crystal	case	method	remark	result
initially bare wurtzite ZnO(10-10) after O → 2 Cl substitution of 3.0 O per nm²	reaction O(surface) + Cl2(g) → 2 Cl(surface) + 1/2 O2(g), A = 1.34 nm² per surface cell	rev-vdW-DF2//r2SCAN+rVV10	not checked against measurements; a rebuilt layer, which a real surface needn't reach	ΔEr averaged over coverage from 0 to this value -1.62 eV
Cu(110) surface carrying 8.4 adsorbed nitrogen atoms per nm², with no termination before adsorption	reaction 1/2 N2(g) → N(surface), A = 0.72 nm² per surface cell	rev-vdW-DF2//r2SCAN+rVV10	r2SCAN+rVV10 missed its lab check; a rebuilt layer, which a real surface needn't reach	ΔEr averaged over coverage from 0 to this value 0.59 eV; coverage-averaged reaction energy, 5.6 nm⁻² → this coverage 0.61 eV
initially bare m-ZrO2(-111) at an oxygen replacement density of 0.8 nm⁻², with 2 F taking the place of each O	reaction O(surface) + F2(g) → 2 F(surface) + 1/2 O2(g), A = 1.33 nm² per surface cell	HSE06//r2SCAN+rVV10	not checked against measurements	ΔEr averaged over coverage from 0 to this value -5.48 eV
initially bare Al(100), after adsorbing 25.1 F per nm²	reaction HF(g) → F(surface) + 1/2 H2(g), 1.27 nm² cell	RPBE//r2SCAN+rVV10	r2SCAN+rVV10 missed its lab check; a rebuilt layer, which a real surface needn't reach	ΔEr averaged over coverage from 0 to this value -1.67 eV
Si(100) slab with Cl surface coverage of 13.5 atoms per square nanometre, built from the bare p(2×2) surface with buckled dimers	reaction 1/2 Cl2(g) → Cl(surface), A = 1.18 nm² per surface cell	HSE06//r2SCAN+rVV10	r2SCAN+rVV10 missed its lab check on metals; a rebuilt layer, which a real surface needn't reach	ΔEr averaged over coverage from 0 to this value -2.00 eV; coverage-averaged reaction energy, 10.2 nm⁻² → this coverage -1.52 eV
rearranged, initially bare β-Si3N4(0001) with 4.0 N/nm² each replaced by 3 F	reaction N(surface) + 3/2 F2(g) → 3 F(surface) + 1/2 N2(g), A = 1.50 nm² per surface cell	RPBE//r2SCAN+rVV10	not checked against measurements; a rebuilt layer, which a real surface needn't reach; its edge-sharing tetrahedra may be unusually reactive	ΔEr averaged over coverage from 0 to this value -12.69 eV
bixbyite In2O3(111) with 3.4 bridging OH nm⁻², after Cl substitution of 3.4 OH nm⁻²	reaction OH(surface) + 1/2 Cl2(g) → Cl(surface) + 1/2 O2(g) + 1/2 H2(g), A = 1.78 nm² per surface cell	RPBE//r2SCAN+rVV10	not checked against measurements	ΔEr averaged over coverage from 0 to this value 0.88 eV
initially bare Mo(110), after adsorbing 4.8 Cl per nm²	reaction Cl(g) → Cl(surface), 0.84 nm² cell	RPBE//r2SCAN+rVV10	r2SCAN+rVV10 missed its lab check	ΔEr averaged over coverage from 0 to this value -3.81 eV
initially bare TiN(100), after adsorbing 1.4 F per nm²	reaction 1/2 F2(g) → F(surface), 0.71 nm² cell	r2SCAN+rVV10	not checked against measurements	ΔEr averaged over coverage from 0 to this value -4.66 eV
W(110) surface carrying 14.2 adsorbed chlorine atoms per nm², with no termination before adsorption	reaction 1/2 Cl2(g) → Cl(surface), A = 0.85 nm² per surface cell	r2SCAN+rVV10	this method missed its lab check; a rebuilt layer, which a real surface needn't reach	ΔEr averaged over coverage from 0 to this value -2.17 eV; coverage-averaged reaction energy, 10.6 nm⁻² → this coverage -0.73 eV
GaN(0001), with OH on three in four of the top Ga atoms and H2O on the rest, after adsorbing 5.7 HCl per nm²	reaction HCl(g) → HCl(surface, split or whole), 1.05 nm² cell	HSE06//r2SCAN+rVV10	not checked against measurements; a rebuilt layer, which a real surface needn't reach; the polar slab has an unscreened field; the starting surface has a lower form	ΔEr averaged over coverage from 0 to this value -1.18 eV; coverage-averaged reaction energy, 3.8 nm⁻² → this coverage -1.67 eV
initially bare Pt(111), after adsorbing 15.0 O per nm²	reaction 1/2 O2(g) → O(surface), 0.80 nm² cell	RPBE//r2SCAN+rVV10	r2SCAN+rVV10 missed its lab check; a rebuilt layer, which a real surface needn't reach; r2SCAN+rVV10's magnetism here may be an artefact	ΔEr averaged over coverage from 0 to this value -0.40 eV; coverage-averaged reaction energy, 11.2 nm⁻² → this coverage -0.17 eV
monolayer MoS2 with 5.7 S per nm² replaced by Cl	reaction S(surface) + HCl(g) + 1/2 H2(g) → Cl(surface) + H2S(g), A = 1.40 nm² per surface cell	RPBE//r2SCAN+rVV10	not checked against measurements; a rebuilt layer, which a real surface needn't reach	ΔEr averaged over coverage from 0 to this value 1.67 eV; coverage-averaged reaction energy, 2.9 nm⁻² → this coverage 1.59 eV
AlN(10-10), with one OH on each top Al and one H on each top N, after replacing 1.1 OH per nm² by F	reaction OH(surface) + HF(g) → F(surface) + H2O(g), 0.93 nm² cell	rev-vdW-DF2//r2SCAN+rVV10	not checked against measurements; the starting surface has a lower form	ΔEr averaged over coverage from 0 to this value -0.41 eV
Ir(111) surface carrying 3.9 adsorbed sulfur atoms per nm², with no termination before adsorption	reaction S(g) → S(surface), A = 0.76 nm² per surface cell	rev-vdW-DF2//r2SCAN+rVV10	r2SCAN+rVV10 missed its lab check	ΔEr averaged over coverage from 0 to this value -5.50 eV
InP(110) slab, initially bare, with F surface coverage of 20.4 atoms per square nanometre	reaction 1/2 F2(g) → F(surface), A = 1.47 nm² per surface cell	rev-vdW-DF2//r2SCAN+rVV10	r2SCAN+rVV10 missed its lab check on metals; a rebuilt layer, which a real surface needn't reach	ΔEr averaged over coverage from 0 to this value -3.26 eV; coverage-averaged reaction energy, 16.3 nm⁻² → this coverage -3.22 eV
rutile-type TiO2(110) slab with 7.8 HBr per nm² adsorbed on its originally bare surface	reaction HBr(g) → HBr(surface, split or whole), A = 1.15 nm² per surface cell	HSE06//r2SCAN+rVV10	not checked against measurements; sensitive to the slab's thickness	ΔEr averaged over coverage from 0 to this value -0.49 eV; coverage-averaged reaction energy, 5.2 nm⁻² → this coverage -0.56 eV
clean p(2×2)-reconstructed Ge(100) surface with asymmetric (buckled) dimers after uptake of 3.1 HCl/nm²	reaction HCl(g) → HCl(surface, split or whole), A = 1.28 nm² per surface cell	rev-vdW-DF2//r2SCAN+rVV10	r2SCAN+rVV10 missed its lab check on metals	ΔEr averaged over coverage from 0 to this value -1.60 eV; coverage-averaged reaction energy, 1.6 nm⁻² → this coverage -1.61 eV
Ag(100) surface carrying 6.0 adsorbed bromine atoms per nm², with no termination before adsorption	reaction HBr(g) → Br(surface) + 1/2 H2(g), A = 1.33 nm² per surface cell	RPBE//r2SCAN+rVV10	r2SCAN+rVV10 missed its lab check	ΔEr averaged over coverage from 0 to this value -0.71 eV
Rh(111) surface carrying 5.4 adsorbed hydrogen atoms per nm², with no termination before adsorption	reaction 1/2 H2(g) → H(surface), A = 0.75 nm² per surface cell	rev-vdW-DF2//r2SCAN+rVV10	r2SCAN+rVV10 missed its lab check; its electronic state is in doubt; r2SCAN+rVV10's magnetism here may be an artefact	ΔEr averaged over coverage from 0 to this value -0.52 eV; coverage-averaged reaction energy, 4.0 nm⁻² → this coverage -0.51 eV
NiAl(110) slab, initially bare, with N surface coverage of 8.7 atoms per square nanometre	reaction N(g) → N(surface), A = 0.92 nm² per surface cell	rev-vdW-DF2//r2SCAN+rVV10	r2SCAN+rVV10 missed its lab check; a rebuilt layer, which a real surface needn't reach; r2SCAN+rVV10's magnetism here may be an artefact; this coverage is unstable against its neighbours, or a lower structure was missed	ΔEr averaged over coverage from 0 to this value -5.53 eV
rearranged OH-terminated amorphous SiO2 with 2.8 OH/nm² replaced by F	reaction OH(surface) + 1/2 F2(g) → F(surface) + 1/2 O2(g) + 1/2 H2(g), A = 1.45 nm² per surface cell	r2SCAN+rVV10	not checked against measurements; one patch of a glass that a learned potential made	ΔEr averaged over coverage from 0 to this value -0.69 eV
rearranged F-containing amorphous HfO2 after replacement of 5.0 O/nm² with 2 F each	reaction O(surface) + F2(g) → 2 F(surface) + 1/2 O2(g), A = 1.20 nm² per surface cell	HSE06//r2SCAN+rVV10	not checked against measurements; a rebuilt layer, which a real surface needn't reach; one patch of a glass that a learned potential made	ΔEr averaged over coverage from 0 to this value -4.50 eV
initially clean amorphous InGaZnO4 after adsorption of 6.0 HBr/nm²	reaction HBr(g) → HBr(surface, split or whole), A = 1.16 nm² per surface cell	RPBE//r2SCAN+rVV10	not checked against measurements; a rebuilt layer, which a real surface needn't reach; one patch of a glass that a learned potential made	ΔEr averaged over coverage from 0 to this value -1.35 eV; coverage-averaged reaction energy, 3.4 nm⁻² → this coverage -0.85 eV
hydroxylated bixbyite Y2O3(111) slab with 3.1 OH_br per nm² plus 1.0 adsorbed HF per nm²	reaction HF(g) → HF(surface, split or whole), A = 1.94 nm² per surface cell	HSE06//r2SCAN+rVV10	not checked against measurements	ΔEr averaged over coverage from 0 to this value -2.11 eV; coverage-averaged reaction energy, 0.5 nm⁻² → this coverage -2.00 eV
Ru(0001) surface carrying 1.3 adsorbed oxygen atoms per nm², with no termination before adsorption	reaction O(g) → O(surface), A = 0.76 nm² per surface cell	r2SCAN+rVV10	this method missed its lab check	ΔEr averaged over coverage from 0 to this value -6.10 eV
restructured bare (010) surface of β-Ga2O3 following adsorption of 15.3 molecules of HF per square nanometer	reaction HF(g) → HF(surface, split or whole), A = 1.37 nm² per surface cell	RPBE//r2SCAN+rVV10	not checked against measurements; a rebuilt layer, which a real surface needn't reach	ΔEr averaged over coverage from 0 to this value -0.85 eV; coverage-averaged reaction energy, 10.2 nm⁻² → this coverage -0.53 eV
GaAs(110) slab, initially bare, with Cl surface coverage of 17.7 atoms per square nanometre	reaction Cl(g) → Cl(surface), A = 1.35 nm² per surface cell	HSE06//r2SCAN+rVV10	r2SCAN+rVV10 missed its lab check on metals; a rebuilt layer, which a real surface needn't reach	ΔEr averaged over coverage from 0 to this value -2.57 eV
initially bare α-Al2O3(0001), after adsorbing 10.2 HF per nm²	reaction HF(g) → HF(surface, split or whole), 1.37 nm² cell	r2SCAN+rVV10	not checked against measurements; a rebuilt layer, which a real surface needn't reach	ΔEr averaged over coverage from 0 to this value -1.96 eV; coverage-averaged reaction energy, 7.3 nm⁻² → this coverage -1.59 eV
fluorinated rutile SnO2(110) (4.7 terminal F/nm², 4.7 bridging F/nm²) after replacement of 4.7 O/nm² with 2 F each	reaction O(surface) + 2 HF(g) → 2 F(surface) + H2O(g), A = 1.29 nm² per surface cell	HSE06//r2SCAN+rVV10	not checked against measurements; a rebuilt layer, which a real surface needn't reach; sensitive to the slab's thickness	ΔEr averaged over coverage from 0 to this value -0.19 eV; coverage-averaged reaction energy, 3.1 nm⁻² → this coverage -0.04 eV
Pd(110) surface carrying 1.2 adsorbed chlorine atoms per nm², with no termination before adsorption	reaction Cl(g) → Cl(surface), A = 0.86 nm² per surface cell	rev-vdW-DF2//r2SCAN+rVV10	r2SCAN+rVV10 missed its lab check; its electronic state is in doubt; r2SCAN+rVV10's magnetism here may be an artefact	ΔEr averaged over coverage from 0 to this value -3.38 eV
initially bare RuAl(110), after adsorbing 4.0 F per nm²	reaction 1/2 F2(g) → F(surface), 1.00 nm² cell	r2SCAN+rVV10	this method missed its lab check; a rebuilt layer, which a real surface needn't reach; r2SCAN+rVV10's magnetism here may be an artefact	ΔEr averaged over coverage from 0 to this value -3.98 eV; coverage-averaged reaction energy, 1.0 nm⁻² → this coverage -4.05 eV